When thermal ALD of MoSi2 on Si-terminated hexagonal MoSi2(10-11) from MoCl5, then SiH4, then H2 (doses: 10 Pa for 2 s then 100 Pa for 10 s then 100 Pa for 10 s, with 5 s purges) is calculated with a mean-field microkinetic model on r²SCAN+rVV10//rev-vdW-DF2 (worse than guessing on published processes) (remark: this model missed its lab check; some by-products' volatility is assumed; saturation is unsure, as dense layers rebuild the surface; no growth of MoSi2; that may be false, as this functional puts deposition too far uphill; the amount may depend on the film's assumed reach), the net Mo atom uptake per ALD cycle at 200 °C is 0.00 atoms/nm², the net Si atom uptake per ALD cycle at 200 °C is -0.0080 atoms/nm², the net Mo atom uptake per ALD cycle at 300 °C is -0.061 atoms/nm² and the net Si atom uptake per ALD cycle at 300 °C is -0.12 atoms/nm².
We ran a mean-field microkinetic model on optB88-vdW//rev-vdW-DF2 (worse than guessing on published processes) on thermal atomic layer deposition of Mo on Mo(110) from MoOF₄ and B₂H₆, with MoOF₄ dosed first (doses: 10 Pa for 2 s then 100 Pa for 10 s, with 5 s purges) (remark: this model missed its lab check; saturation is unsure, as dense layers rebuild the surface; self-limited growth, with solid B2O3 favoured) and found that its net Mo atom uptake per ALD cycle at 400 °C is 8.1 atoms/nm².
We ran a mean-field microkinetic model on rev-vdW-DF2 (worse than guessing on published processes) on thermal ALD of Mo3Si on Si-terminated Mo3Si(110) from MoH2Cp2, then SiCl4, then H2 (doses: 10 Pa for 2 s then 100 Pa for 10 s then 100 Pa for 10 s, with 5 s purges) (remark: this model missed its lab check; growth from the precursor alone may be false; the model has no sink for the precursor's carbon, so any that stays limits growth; no growth of Mo3Si, with solid C favoured; that may be false, as this functional puts deposition too far uphill) and found that its net Mo atom uptake per ALD cycle at 200 °C is 0.00 atoms/nm², its net Si atom uptake per ALD cycle at 200 °C is 0.00 atoms/nm², its net Mo atom uptake per ALD cycle at 300 °C is 0.00 atoms/nm², its net Si atom uptake per ALD cycle at 300 °C is 0.00 atoms/nm², its net Mo atom uptake per ALD cycle at 400 °C is 0.00 atoms/nm² and its net Si atom uptake per ALD cycle at 400 °C is 0.00 atoms/nm².